DFT results

DFT (PBEsol) gives the Ru adatom on pseudomorphic 2 ML Co/Cu(100) (remark: not checked against measurements; the added element's arrangement is assumed) an Ea for hopping along the fast-diffusion direction of 0.929 eV and an activation energy for adatom exchange with a surface atom of 0.850 eV.
RPBE gives an isolated Mo adatom on Mo(110) with 0.25 ML of Ta substituted into the surface layer (remark: not checked against measurements; the added element's arrangement is assumed) an Ea for hopping along the fast-diffusion direction of 1.065 eV.
DFT (PBEsol) predicts that the Mo monomer on W(110) with a quarter of the first-layer atoms replaced by Pt (remark: not checked against measurements; the added element's arrangement is assumed) has an Ea for hopping along the fast-diffusion direction of 1.239 eV and an activation energy for adatom exchange with a surface atom of 1.154 eV.
r2SCAN+rVV10 gives the Cu monomer on a monolayer of Ni strained pseudomorphically to Ru(0001) (remark: not checked against measurements; the added element's arrangement is assumed) an Ea for hopping along the fast-diffusion direction of 0.082 eV and an activation energy for adatom exchange with a surface atom of 0.555 eV.
RPBE gives one adsorbed Pt atom on an Co(0001) substrate (remark: the same calculation in r2SCAN+rVV10 missed its lab check on barriers) an Ea for hopping along the fast-diffusion direction of 0.149 eV.
DFT (PBEsol) gives the Mo monomer on Ta(110) with a quarter of the first-layer atoms replaced by Bi (remark: not checked against measurements; the adatom is metastable, as it's lower once it enters or rearranges the surface; it may sink or react before it hops; the adatom is partly embedded, or the surface buckles under it; the added element's arrangement is assumed) an Ea for hopping along the fast-diffusion direction of 1.038 eV.